Calculated properties

Within PBE, tetragonal CoAl2Si (P42/mnm, no. 136) is found to have a formation energy from the elements of -0.29 eV per atom. Within r2SCAN, cubic ThMg16Al12 (I-43m, no. 217) is found to have a formation energy from the elements of -0.06 eV per atom. Within PBE, PrPtSi (I41md) is found to have a formation energy from the elements of -1.11 eV per atom. Within HSE06, tetragonal Li6Ba10W5O28 (I-4, no. 82) is found to have a formation energy from the elements of -2.54 eV per atom. Within r2SCAN, rhombohedral Mg5Pb (R3, no. 146) is found to have a formation energy from the elements of -0.01 eV per atom. Within PBE, tetragonal Ti2SiO6 (P42/mnm, no. 136) is found to have a formation energy from the elements of -2.83 eV per atom. LiScZn2Si2 (P-3m1) was studied in PBE, where its formation energy from the elements equals -0.36 eV per atom. monoclinic Fe5NiAs6 (Cm, no. 8) was studied in r2SCAN, where its formation energy from the elements equals -0.10 eV per atom.